* N4 Ti3 V1 (Cmmm): DFT-r2SCAN shear modulus 201 GPa, Young's modulus E 488 GPa
* CaF2 (Fm-3m): DFT-r2SCAN density ρ 3.22 g/cm3, energy relative to the most stable decomposition products -1359 meV/atom, energy of cohesion 5.53 eV/atom [experimental value: density = 3.18 g/cm³ (natural), cohesive energy = 370.6 kcal/mol, or 5.357 eV per atom]
* BaB6O (P4/mmm), (112) surface: DFT-r2SCAN surface energy 1.75 J/m^2
* Fe1 Nb2 (I4/mmm): DFT-PBEsol shear modulus 42 GPa, Young's modulus E 119 GPa
* Ge1 In1 Li1 Na1 (P3̄m1): a learned potential, on a structure that the potential relaxed and DFT didn't volume of the MLFF-optimized structure without DFT optimization 21.37 A^3/atom, formation energy from a machine-learning potential on its own relaxed structure without DFT relaxation -0.227 eV/atom, machine-learned force field energy above the hull of competing phases (MLFF-optimised geometry, not optimised by DFT) 21 meV/atom
* (100)-oriented K2 Sn1 Te3 surface (Cmce): DFT-r2SCAN surface energy 0.26 J/m^2
* Lu4 O5 (P1̄): DFT-r2SCAN formation enthalpy -3.51 eV/atom
* Fe4 Ga8 Sc1 (I4/mmm): DFT-r2SCAN density ρ 7.32 g/cm3, energy relative to the most stable decomposition products 38 meV/atom, energy of cohesion 3.71 eV/atom, electronic DOS g(E_F) 0.46 per eV per atom
* Cu3 Li1 Si1 Te4 (P222₁): HSEsol formation enthalpy -0.23 eV/atom
* Au1 Cr1 Mo1 O6 Ti1 (P1): r2SCAN+U net magnetic moment μ 0.00 μB/atom
* La2 N1 P1 Se4 (P2₁/c): r2SCAN+rVV10 net magnetic moment μ 0.00 μB/atom
* Nb12Mn12Ge3Si5B4 (P-6): DFT-r2SCAN V/N 13.7 A^3/atom
* Ba3 O5 Zn2 (P4/mmm): DFT-r2SCAN density ρ 6.05 g/cm3, energy relative to the most stable decomposition products 304 meV/atom, energy of cohesion 4.40 eV/atom
* Be5 Fe5 Ga1 Si4 (I4), double counting: fixed, bands: r2scan, kelvin: 600: r2SCAN+DMFT at 600 K with a fixed double counting share of the density of states projected onto magnetic ions at the poorer gap edge in dynamical mean-field theory (0 if there is no gap or a wide band sets it) 0.00 %
* Au2Al (Pnma): DFT-r2SCAN V/N 16.6 A^3/atom
* Ga1 O1 (Pnnm): DFT-r2SCAN V/N 14.8 A^3/atom